According to GGA-PBE, MgZn5O6 [P3m1, #156] (+1% biaxial strain in the (0001) plane) has a hole mass (harmonic mean over directions) of 0.671 m_e.
According to GGA-PBE, Ti2NbTa2C5 [R3m, #160] (-3% uniaxial strain along [0001]) has a density of states within about 0.2 eV of the Fermi level of 0.314 states/eV per atom.